SiO2 (amorphous, 4.1 surface OH per nm²), C atom (in C4H8O; bonded to 3 H and C) of reacted butanal (inserted into a surface Si-O bond), coverage 0.69 × 10¹⁴ cm⁻²
functional: HSE06 ΔSCF on r²SCAN+rVV10 geometries
remark: its lab check passed, but had no case like this; one small patch, and a learned potential made the glass; the surface is metastable, as it has a lower form; other products may be lower
C 1s core-electron binding energy (CEBE) from the adsorbate-free substrate's vacuum level on a scale anchored to one measured line: 290.27 eV

amorphous InGaZnO_x (In/Ga/Zn molar ratio 2/2/1), O atom (bonded to 2 In and 2 Zn; 3.11 Å from the defect) at interstitial H (charge -1; as a hydroxyl; nearest metals Ga at 2.4 Å, Zn at 2.6 Å, Zn at 2.6 Å, In at 2.8 Å and Ga at 2.9 Å)
functional: HSE06 on r²SCAN geometries
remark: such values missed their lab check; a learned potential made the glass; it may ionize in a larger cell; metals trap two of the electrons, and in HSE06 such forms are almost never as stable as charge +1; the sign means little, as η is near 1
¹⁷O QCC (C_Q): 1.60 MHz

gas-phase dissociative ionization e⁻ + SiMe(NH2)3 → SiMe(NH2)2⁺ + NH2 + 2 e⁻
functional: CCSD(T)//ωB97X-D3(BJ)
remark: not checked against measurements
0 K thermochemical threshold energy: 10.22 eV

Si-Si bond scission by HF(aq) in Si(GeH3)2(OH)-SiH3 (a molecular model of SiGe), 3 additional explicit H₂O, etchant at 1 mol L⁻¹, associative reaction path
functional: ωB97M-V/SMD//B3LYP-D4
remark: this method missed its lab check
in vacuo electronic energy contribution to the free energy of activation at 25 °C: 84.6 kJ/mol
implicit solvation term in ΔG‡ (25 °C): -46.0 kJ/mol
zero-point correction to the Gibbs free energy barrier at 25 °C: 4.2 kJ/mol
thermal correction to ΔH‡ at 25 °C (ZPE not included): 0.3 kJ/mol
−TΔ‡S (25 °C): 51.0 kJ/mol